First-principles data

| crystal | symmetry | system | theory | remark | result |
|---|---|---|---|---|---|
| first intermediate in the aqueous cleavage of the Si-O bond of SiF3-OSiH3 (a cluster model of SiO2) by two HF | - | 3 further explicit waters, etchant at 1 mol/L, its parts already together, associative path; at this point: adduct | ωB97M-V/SMD//B3LYP-D4 | - | bond order (Wiberg) of the Si–O linkage to the departing fragment 0.67; IAO charge on the central Si atom 2.05 e; leaving O atom charge (IAO) -1.01 e |
| perovskite CaTiO3 | - | (111) film clamped to the lattice of SrRuO3, space group Pc, pseudocubic axes a ≤ b ≤ c, single domain at 0 K and fixed strain | r²SCAN+rVV10 with PBEsol's Born charges and ε∞ | this method missed its lab check; the cell is polar, so this may be a frozen ferroelectric's response; r2SCAN+rVV10 overestimates undoped CaTiO3's permittivity | directionally averaged static relative permittivity ε_r 167; out-of-plane static κ 155; total (electronic + ionic) dielectric constant along a 213; static permittivity in the b direction 213; ε_c(0) 73.1 |
| Pca2₁ ZrO2 with 6.25% Bi on cation sites, compensated by vacancies on 1.56% of O sites | - | zero stress, single Zr30Bi2O63 SQS, lowest-energy unconstrained switching path found, 32 f.u. reversed | r2SCAN | not checked against measurements | polarization reversal barrier 34.0 meV per formula unit |
| m-HfO2 | - | Pd-on-Hf substitution (PdHf), total magnetization (μB): 1 for q = -3, 0 for q = -4 | DD-r²SCAN | it has rearranged away from the named sites; a lower electronic state was found; such values missed their lab check | vertical electron photoionization energy of the defect in charge state -4 3.20 eV |
| gas-phase dissociative electron attachment e⁻ + TiCpCl3 → TiCpCl2 + Cl⁻ | - | - | B2GP-PLYP-D3(BJ)//ωB97X-D3(BJ) | not checked against measurements | thermodynamic threshold energy at 0 K 0.33 eV |
| α-quartz SiO2 | - | S–S complex (SO–SO), charge +2, atom: S with 1 S at 2.13 Å and 2 Si at 2.21 to 2.32 Å, part of the defect | r2SCAN | - | ground-state Bader charge of S -0.69 e |
| S solutes at the symmetric Σ11 (113)[1-10] tilt boundary in fcc Cu | - | substitutional at Cu site, 3.14 solute atoms/nm² | r2SCAN | - | minimum S-Cu internuclear distance 2.39 angstrom; Bader-analysis charge state of the sulfur solute (negative = electrons gained) -0.76 e; expansion normal to the boundary relative to the clean boundary 0.02 angstrom |
| SiO2/Si0.75Ge0.25(001) interface with the Si0.75Ge0.25 strained to Si | - | Si dangling bond (backed by two Si and one Ge, a centre of the Pb family) near the interface, 0.9 Å into the Si0.75Ge0.25 from interface 1, total charge 0, reaction: Si-H → H in one of that atom's back bonds | r²SCAN + harmonic transition-state theory | one path at one site in one model; only H's modes are counted, with one too many at the saddle; no tunnelling; the same calculation in HSE06 missed its lab check | H/D KIE for the forward step at 125 °C 1.0; H/D KIE for the forward step at 400 °C 1.0 |
| the Σ75 (7-51)[11-2] symmetric tilt grain boundary in diamond-cubic Ge | - | - | PBEsol | not checked against measurements | grain boundary energy per unit area 0.357 J m-2 |
| AlI3/θ-CuAl2(001) (Al-terminated) | - | - | rev-vdW-DF2 | some starts fell apart, so it may be short-lived | minimum Al-Al bond length between adsorbate and surface 2.54 angstrom; d(I_ads–Al_surf), shortest 2.80 angstrom; longest intra-adsorbate Al-I bond length 2.74 angstrom |
| NbPtGe | #62 | r²SCAN meta-GGA geometry, axes labelled c, a, b from longest to shortest | r²SCAN with spin–orbit coupling + Boltzmann transport with a constant mean free path | not checked against measurements | [ρ(B) − ρ(0)]/ρ(0) (orbital, B ⊥ J, mean of three axes, Bλ = 100 T nm) 3.8 %; [ρ(B) − ρ(0)]/ρ(0) (orbital, B ⊥ J, mean of three axes, Bλ = 1000 T nm) 89 %; relative resistivity change from orbital motion in a longitudinal magnetic field, averaged over three axes at Bℓ = 100 T nm 1.5 %; relative resistivity change from orbital motion in a longitudinal magnetic field, averaged over three axes at Bℓ = 1000 T nm 27 % |
| interstitial Cl in amorphous In-Ga-Zn oxide (In:Ga:Zn = 1:3:2) | - | charge -1, as a chloride ion, with Cl bonded to Ga at 2.40 Å, Zn at 2.68 Å | r2SCAN | a learned potential made the glass | highest harmonic vibrational frequency of the defect atoms (host fixed) 276 cm-1; Bader charge on that Cl atom -0.71 e |
| shorted FeCAP made of (001)-oriented Pca21 Hf0.5Zr0.5O2 and Ru(0001) electrodes | - | 8 cation planes thick, ordered alloy, hcp Ru strained to fit the film, abrupt single-domain model, polarization counted from cubic fluorite, polarized from bottom to top, with one O vacancy in the outermost layer at the bottom interface, one per 79 Å², neutral cell | PBEsol with a finer k-mesh on r²SCAN+rVV10 geometries | not checked against measurements; the electrode is strained by up to 5.9% | formation energy of a vacancy with respect to O2 at 0 K, without correction 3.30 eV |
| amorphous multicomponent oxide with In, Ga and Zn cations in a mole ratio of 10:1:1 | - | O atom (bonded to 3 In; to 4 In without the defect; 3.72 Å from the defect) at interstitial H (charge -1; as a hydroxyl; nearest metals In at 2.6 Å, Ga at 2.7 Å, In at 2.7 Å, In at 3.1 Å and Zn at 3.2 Å) | LAK on r²SCAN geometries | such values missed their lab check; a learned potential made the glass; metals trap two of the electrons, and in HSE06 such forms are almost never as stable as charge +1; includes a lasting rearrangement of the glass; the sign means little, as η is near 1 | nuclear quadrupole coupling constant C_Q of ¹⁷O 4.04 MHz |
| AlMe2Cl adsorbed on β-Si3N4(0001) with 6.0 Si-H and 6.0 NH per nm² | - | adsorbed without dissociation, 0.67/nm² | r²SCAN+rVV10 | not checked against measurements | adsorption energy relative to ½ [AlMe2Cl]2 -0.42 eV |
| (2×1)-reconstructed Si(100) surface with each dimer atom capped by one H | - | surface Si atom (bonded to 3 Si, and to Ir of the adsorbate; 0.2 Å above the adsorbate-free surface's top heavy atom) beside the adsorbed product of the step Si-H* + Ir(acac)3 → Si-Ir(acac)2* + Hacac, adsorption density 0.85 nm⁻² | r²SCAN on r²SCAN+rVV10 geometries | the product may have lower forms | ground-state Bader charge of Si 0.70 e; final-state partial charge on Si from Bader analysis, including the charge of the core hole -0.78 e |
| elementary step BH2* + * → BH* + H* on Rh(211) | - | - | rev-vdW-DF2 | this method missed its lab check | transition-state energy relative to the adsorbed reactant 0.03 eV |
| rubidium–osmium neutral-atom pair in isolation | - | lowest state found, E(AB) − E(A) − E(B) | scalar-relativistic MP2 | not checked against measurements; lacks spin-orbit coupling, which matters here; less sure, as one determinant describes the pair poorly | V(r = 2 Å) 2.201 eV |
| TiCpCl3 adsorbed on Al-terminated γ-TiAl(110) | - | - | detailed balance with unit sticking on rev-vdW-DF2 | this method missed its lab check on binding energies | log10 of the thermal desorption rate constant k_des in s⁻¹ at 200 °C 7.5; log10 of the thermal desorption rate constant k_des in s⁻¹ at 300 °C 9.1; log10 of the thermal desorption rate constant k_des in s⁻¹ at 400 °C 10.1 |
| adsorbate-free Au(111) surface | - | ordered monolayer of the alkyne C20H38 (R-C≡CH → RCC* + ½ H2, R = octadecyl) | rev-vdW-DF2 | not checked against measurements; without the herringbone reconstruction; a small difference, which magnifies errors | ΔE per added molecule (3.92 → 4.58 molecules/nm², ΔE < 0 favorable) -1.5 eV; ΔE per added molecule (4.58 → 5.49 molecules/nm², ΔE < 0 favorable) -1.2 eV |
| amorphous AlN | - | reaction Al-N + H2 → Al-H + H-N of one molecule with one Al-N bond, at one 2.06 Å bond picked as typical, with the attacked Al bonded to 4 N, and the leaving N to 5 Al at angles of 90°, 96°, 110° and 154° to the bond, in the product | r²SCAN+rVV10 | a learned potential made the glass; other bonds change too; the molecule falls apart with no barrier | q_Bader(attacked Al) 2.35 e; atoms-in-molecules (AIM) net charge of the leaving nitrogen -2.01 e; Bader charge on the attacking H atom of the molecule -0.78 e; Bader charge q(H) of the transferred atom 0.36 e |
| 1T-HfS2 | - | As in an interstitial position (As_i) | HSE06 | a lower state may be missing; a further charge may be stable; this method missed its lab check | lower end of the stable charge-state range -1 e |
| amorphous In-Ga mixed oxide with a molar In-to-Ga ratio of 3:1 | - | O atom (bonded to 1 In and 2 Ga; 3.51 Å from the defect) at interstitial H (charge +1; as a hydroxyl; nearest metals Ga at 2.5 Å, In at 2.7 Å, Ga at 2.9 Å, Ga at 3.2 Å and In at 3.2 Å) | r2SCAN | not checked against measurements; a learned potential made the glass; without the cell's charged background, about 0.2 eV higher per unit of positive charge; with the core hole its sign may differ | initial-state O 1s core-level binding energy shift relative to the O average in the defect-free film -0.07 eV; defect-induced initial-state shift in the O 1s binding energy of the same atom 0.14 eV |
| removal of one neutral iodine atom from CuI2⁺ in vacuum to leave CuI⁺ | - | - | ωB97M-V//ωB97X-D3(BJ) | not checked against measurements; the double hybrid and the other functionals disagree; includes a large, rough spin-orbit shift; a ground state's spin is unsure | D(0 K) 1.57 eV |